| compound | space group | system | functional | remark | result |
|---|---|---|---|---|---|
| AgZnTe2 | I-42d | +3% uniaxial strain along [110], other dimensions held | DFT (PBEsol) | - | N(E) within ~0.2 eV of EF 0.650 states/eV per atom; strain-induced change in total energy 5.091 meV atom⁻¹; uniaxial stress (+ tensile, − compressive) 1.984 GPa |
| Ti3Ta2N4 | C2/m | at 4 GPa | HSE06 hybrid DFT | - | N(E) within ~0.2 eV of EF 0.207 states/eV per atom |
| rhombohedral Fe6InSi | R-3m, No. 166 | - | BEEF-vdW | - | N(E) within ~0.2 eV of EF 0.803 states/eV per atom; spin polarisation in the vicinity of the Fermi level -37.26 %; highest spin moment of any atom 2.429 μ_B |
| NiWSb2 | P63/mmc | - | HSE06 hybrid DFT | - | N(E) within ~0.2 eV of EF 0.267 states/eV per atom; arithmetic mean of the Voigt and Reuss shear moduli 73.31 GPa; aggregate Young's modulus Y (VRH) 188.7 GPa; elastic constant C11 207.2 GPa; elastic constant C12 100.8 GPa; elastic constant C13 121.3 GPa |
| monoclinic ordered ZrS0.5Se1.5 | Cm, No. 8 | - | DFT-LDA | - | N(E) within ~0.2 eV of EF 0.449 states/eV per atom |
| orthorhombic VMnIrRh | Pmmm, No. 47 | +4.5% biaxial strain parallel to (001) | optB88-vdW | doubtful | N(E) within ~0.2 eV of EF 0.956 states/eV per atom; average Fermi velocity 3.842 10⁵ m/s; spin polarisation in the vicinity of the Fermi level -21.67 %; highest spin moment of any atom 2.347 μ_B |
| TaCu2 | Fd-3m | - | DFT (PBEsol) | - | N(E) within ~0.2 eV of EF 1.726 states/eV per atom; arithmetic mean of the Voigt and Reuss shear moduli 58.86 GPa; aggregate Young's modulus Y (VRH) 160.5 GPa; elastic constant C11 273.9 GPa; elastic constant C12 156.8 GPa; elastic constant C44 59.06 GPa |
| Mg7Zn | P-6m2 | +1% uniaxial strain along [1-100] | r2SCAN meta-GGA | doubtful | N(E) within ~0.2 eV of EF 0.287 states/eV per atom |